{"formula": "Ni3Pt3GeSi2", "sg": "P-62m", "xc": "r2SCAN", "bulk modulus B [GPa]": 219}
{"formula": "LiCaB₉", "sg": "P4/mmm, No. 123", "xc": "r2SCAN", "bulk modulus B [GPa]": 148}